DFT results

We ran hybrid DFT (HSE06) on Rb2Na3Br5 (space group C2/m) (ε_[001] = +1%, uniaxial) and found that its calculated energy gap is 5.2 eV.
We ran RS-DDH on C9H9ClO3 (space group P21) (at 1 GPa) and found that its calculated energy gap is 5.8 eV.
We ran SCAN on SrBi2TiO6 (space group R3) and found that its calculated energy gap is 3.0 eV.
We ran hybrid DFT (HSE06) on Ag3AsO3 (space group R3c) (under biaxial strain of +1.5% in the (0001) plane) and found that its calculated energy gap is 2.9 eV.
We ran hybrid DFT (HSE06) on Pb3S2Te (space group Immm) and found that its calculated energy gap is 0.7 eV.
When Ca3Cu2Hg2P4 (space group P-3m1) is calculated with DFT-PBEsol (remark: doubtful: the gap is so narrow that the bands may be crossed or inverted), the calculated energy gap is 0.1 eV.
We ran TM on C9H7As3 (space group P-1) and found that its calculated energy gap is 0.9 eV.
When CsMnSb (space group P4/nmm) is calculated with evGW@r²SCAN, the calculated energy gap is 1.1 eV.
When Pd2NCl (space group P-6m2) (in the Cu2NCl lattice) is calculated with DFT-PBEsol, the calculated energy gap is 0.0 eV.
We ran DFT-PBEsol on BaLaNiAsO6 (space group Cm) and found that its calculated energy gap is 0.4 eV.
We ran SOGGA on Mo4Au3O12 (space group Im-3) (under biaxial strain of +2% in the (001) plane, other dimensions fixed) and found that its calculated energy gap is 0.0 eV.
We ran GW (G₀W₀@HSE06) on GeC (space group P63/mmc) (ε_[0001] = -1.2%, uniaxial) and found that its calculated energy gap is 1.0 eV.
We ran BLYP on Y2Ga4ScAlN8 (space group Amm2) and found that its calculated energy gap is 1.6 eV.
We ran HSE06+D3 on Zr2SOH2Br2 (space group Pm) (+2.4% shear deformation between [100] and [010]) and found that its calculated energy gap is 3.3 eV.
When TiNiSi4 (space group F222) (in the TiNiGe4 lattice) is calculated with HSEsol+SOC, the calculated energy gap is 0.0 eV.
When CdTe (space group Pnma) is calculated with B3PW91, the calculated energy gap is 2.0 eV. Measurements on CdTe (F-43m) find a band gap of 1.56 eV (bulk).
When CoPt12Pd3 (space group P4/mmm) is calculated with vdW-DF, the calculated energy gap is 0.0 eV.
We ran optB88-vdW on C3H3BrN2O3 (space group P21/m) and found that its calculated energy gap is 3.1 eV.
We ran DFT-PBEsol on Cd3Hg2ZnSe6 (space group P3m1) and found that its calculated energy gap is 0.0 eV.
When Ta2NbWSe8 (space group Pmm2) is calculated with hybrid DFT (HSE06), the calculated energy gap is 0.0 eV.
When beta-O (under biaxial strain of -2% in the (0001) plane) is calculated with HSE06+D3, the calculated energy gap is 4.2 eV.
We ran DFT-PBEsol on Ga6AsP5 (space group C222) and found that its calculated energy gap is 1.4 eV.
We ran SCAN+rVV10 on delafossite InAgO2 (+1.12% shear deformation between [1-100] and [11-20]) and found that its calculated energy gap is 0.6 eV. As measured, unstrained InAgO2 (α, delafossite, R-3m) has a band gap of 1.9 eV.
We ran hybrid DFT (HSE06) on Y2S3 (space group Ia-3) and found that its calculated energy gap is 3.2 eV. Measurements on Y2S3 (monoclinic, P21/m) find a band gap of 2.58 eV.